Computed values

Q: What does RPBE on rescaled r²SCAN geometries give for an unsupported nanowire of diameter 0.83 nm with its axis along [100], made of OsAl (Pm-3m) (12-atom Al6Os6 repeat unit) (remark: not checked against measurements)?
A: The formation energy per atom relative to the parent bulk crystal at 0 K is 1.024 eV/atom and the excess energy per unit nominal surface area at 0 K is 2.46 J m⁻².

Q: What does PBEsol on rescaled r²SCAN geometries give for a free-standing 1.12 nm thick (110) film of HfN (Fm-3m) (7 atomic layers) (remark: not checked against measurements)?
A: The formation energy per atom relative to the parent bulk crystal at 0 K is 0.386 eV/atom and the excess energy per unit nominal surface area at 0 K is 3.04 J m⁻².

Task: estimate the RPBE on rescaled r²SCAN geometries result for an unsupported 1.49-nm-thick nanosheet with (110) faces, made of purple plague (AuAl2) (Fm-3m) (7-layer slab) (remark: not checked against measurements).
Answer: formation energy per atom relative to the parent bulk crystal at 0 K 0.160 eV/atom and excess energy per unit nominal surface area at 0 K 1.02 J m⁻²

Q: What does PBEsol on rescaled r²SCAN geometries give for a free-standing 1.11 nm thick (10-11) film of Ti (P63/mmc) (10 atomic layers, both faces Ti-terminated and cut 0.37 Å above the next layer) (remark: not checked against measurements)?
A: The formation energy per atom relative to the parent bulk crystal at 0 K is 0.403 eV/atom and the excess energy per unit nominal surface area at 0 K is 2.13 J m⁻².

Task: estimate the r²SCAN result for an unsupported 3.08-nm-thick nanosheet with (001) faces, made of diplatinum silicide (Pt2Si) (I4/mmm) (21-layer slab, Si-terminated on both sides) (remark: not checked against measurements).
Answer: energy per atom relative to the bulk crystal at 0 K (excess atoms referenced to diamond-structure Si) 0.068 eV/atom and excess energy per unit nominal surface area at 0 K with diamond-structure silicon as the reference for surplus atoms 1.08 J m⁻²

Q: What does r²SCAN give for an unsupported nanowire of diameter 0.8 nm with its axis along [100], made of ditungsten nitride (W2N) (I4_1/amd) (18-atom W12N6 repeat unit) (remark: not checked against measurements; partly reconstructed from the ideal cut)?
A: The formation energy per atom relative to the parent bulk crystal at 0 K is 0.889 eV/atom and the excess energy per unit nominal surface area at 0 K is 2.36 J m⁻².

Task: estimate the PBEsol on rescaled r²SCAN geometries result for a free-standing 0.63 nm diameter [001] nanowire of Al3Hf (I4/mmm) (D022 structure, 16 atoms per repeat, as Al12Hf4) (remark: not checked against measurements; partly reconstructed from the ideal cut).
Answer: formation energy per atom relative to the parent bulk crystal at 0 K 1.323 eV/atom and excess energy per unit nominal surface area at 0 K 1.95 J m⁻²

Task: estimate the PBEsol on rescaled r²SCAN geometries result for an unsupported 0.72-nm-thick nanosheet with (110) faces, made of ScAl (Pm-3m) (3-layer slab) (remark: not checked against measurements).
Answer: formation energy per atom relative to the parent bulk crystal at 0 K 0.504 eV/atom and excess energy per unit nominal surface area at 0 K 1.53 J m⁻²

Task: estimate the r²SCAN result for an unsupported nanowire of diameter 1.25 nm with its axis along [0001], made of rhenium (Re) (P6_3/mmc) (37 atoms per unit cell) (remark: not checked against measurements).
Answer: formation energy per atom relative to the parent bulk crystal at 0 K 0.964 eV/atom and excess energy per unit nominal surface area at 0 K 3.27 J m⁻²